Computed values

| crystal | space group | case | method | remark | core-level Ga 2p binding-energy shift (relative to the perfect crystal) [eV] |
|---|---|---|---|---|---|
| zinc-blende GaP | F-43m | Sc on Ga's site, charge 0, atom: Ga with 4 P at 2.36 Å, 5.4 Å from the defect | HSE06 ΔSCF on r2SCAN geometries | such values missed their lab check, which had only other elements; one k-point can split like atoms by about 0.3 eV | 0.01 |